Calculated properties

compound; case; method; remark; result
HCHO(ad) → CH2(ad) + O(ad) on Cp/Ru(0001) (Cp precoverage 1.9 × 10¹⁴ cm⁻²); 1.59 nm² cell; r2SCAN+rVV10//rev-vdW-DF2; "the same calculation in rev-vdW-DF2 missed its lab check on clean surfaces' barriers; any barrier to entering the layer is left out"; transition-state energy relative to the gas-phase reactant -0.64 eV
gaseous PhCHO; name: benzaldehyde; G0W0@ωB97X-D3(BJ)//ωB97X-D3(BJ); not checked against measurements; "binding energy of occupied level 12 counted down from the HOMO, degenerate levels counted once 20.2 eV; binding energy of occupied level 13 counted down from the HOMO, degenerate levels counted once 21.2 eV; binding energy of occupied level 14 counted down from the HOMO, degenerate levels counted once 24.2 eV; binding energy of occupied level 15 counted down from the HOMO, degenerate levels counted once 26.9 eV; binding energy of occupied level 16 counted down from the HOMO, degenerate levels counted once 32.2 eV"